Simulation summary

PBEsol run on monoclinic ZnHgWO₄ (space group #9) finished: incompressibility = 65 GPa
MS1 run on tetragonal TiNbAu (space group #129) finished: average volume per atom = 17.0 Å³/atom
r2SCAN run on WIrTiAl (space group F-43m), on the lattice of NbIrTiAl finished: mean nearest-neighbor separation = 2.736 Å, average of the 8 shortest interatomic distances from the W site = 2.736 Å
PET-OMat-S (machine-learned potential) run on rhombohedral GdGa₃O₆ (space group #146), -2.4% [0001] uniaxial strain finished: wavenumber of the lowest-lying optical phonon at the Brillouin zone centre (negative if imaginary) = 121.3 cm^-1
MACE-MPA-0+D3(BJ) (machine-learned potential) run on tetragonal Ga₂GeSe (space group #122) finished: C44 = 25.94 GPa, νH = 0.345, aggregate compressional wave velocity VP = 4.022 km s⁻¹, transverse wave speed cT in a polycrystalline solid = 1.954 km s⁻¹, Debye temperature from elastic wave velocities = 227.6 K
HSE06 run on rhombohedral Li₂NbAsO₆ (space group #148) finished: calculated energy gap = 4.29 eV
LDA run on trigonal SrCa₂Se₃ (space group #164) finished: electron effective mass m* = 0.35 m₀
PBEsol run on tetragonal PbNb₂GaSb₂ (space group #115), at the lattice parameters of GeNb₂GaSb₂ (remark: without LO-TO splitting) finished: ω_max(Γ) = 261 cm^-1
PBEsol run on Ti5Al2 (space group C2/m), at 6 GPa (remark: without LO-TO splitting) finished: ω_max(Γ) = 348 cm^-1
HSE06 run on Al2PSb (space group R3m) finished: calculated direct gap Eg,dir = 1.107 eV
AM05+SOC run on CoPdAgIn (space group Pmmm) finished: density of electronic states g(E) within roughly 0.2 eV on either side of the Fermi level = 1.073 states/eV per atom, maximum atom-resolved spin moment = 1.378 μ_B, maximum magnitude of the site-projected orbital moment = 0.144 μ_B
r2SCAN+D3(BJ) run on trigonal Sn₂SiS₃Se₃ (space group #156), at the lattice parameters of Sn₂GeS₃Se₃ finished: calculated direct gap Eg,dir = 1.323 eV
PBEsol run on orthorhombic HfV₃N₂ (space group #38) (remark: without LO-TO splitting) finished: ω_max(Γ) = 646 cm^-1
SevenNet-l3i5+D3(BJ) (machine-learned potential) run on MgHg5S2Te4 (space group P3m1), at 6 GPa (remark: without LO-TO splitting) finished: ω_max(Γ) = 388 cm^-1
PET-MAD-S 1.6 (machine-learned potential) run on trigonal Ag₂CuAl₃ (space group #156) finished: C44 = 28.79 GPa, νH = 0.347, aggregate compressional wave velocity VP = 4.622 km s⁻¹, transverse wave speed cT in a polycrystalline solid = 2.238 km s⁻¹, Debye temperature from elastic wave velocities = 300.1 K
PET-MAD-S 1.6+D3(BJ) (machine-learned potential) run on trigonal CsCu₃Se₂ (space group #164) finished: incompressibility = 19 GPa